Calculated properties

formula, symmetry, system, functional, remark, ballistic conductance [G₀], ballistic conductance per cross-sectional area [×10¹⁵ S/m²], ratio to the bulk's ballistic conductance per area, ratio to the bulk's conductivity (at the same constant relaxation time)
WSi2, "I4/mmm, No. 139", "freestanding [001]-oriented nanowire, 0.63 nm in diameter,, 18 atoms/cell, cell formula W6Si12, 300 K, I ∥ wire axis", PBEsol on rescaled r2SCAN geometries, not checked against measurements, 3.17, 0.795, 5.28, 2.53
Cu, "Fm-3m, No. 225", "freestanding [100]-oriented nanowire, 1.35 nm in diameter,, 45-atom repeat unit, axial transport at 300 K", r²SCAN, not checked against measurements, 18.4, 0.990, 0.895, 0.753